First-principles data

With r2SCAN+rVV10, we obtain for Nd₄SbTe₃ (space group Cmmm) an average surface energy γ_avg of the Wulff particle of 0.62 J m-2, a flatness of the equilibrium crystal habit of 1, an elongation of the equilibrium crystal shape of 1.05, a Wulff shape sphericity Ψ of 0.81 and a 5 nm particle formation energy of -1.477 eV/atom.